| crystal | space group | system | method | remark | lowest principal component of the activation elastic dipole tensor, transition state minus the orientation average of the ground state (positive if the crystal expands) [eV] | second-largest eigenvalue of the migration dipole tensor P$_{sad}$ − ⟨P$_{gs}$⟩, ground state averaged over its orientations, positive sign for dilation [eV] | ΔP$_{max}$, largest principal elastic dipole of the transition state after subtracting the orientation-averaged ground-state dipole (positive for dilatation of the crystal) [eV] |
|---|---|---|---|---|---|---|---|
| orthorhombic hafnium dioxide | Pca2$_{1}$, no. 29 | K$_\text{i}$ diffusion, path: the lowest for long-range travel along one line, charge +1 | HSE06 | a rival form or path lies close; not checked against measurements | -14.4 | 4.2 | 19.5 |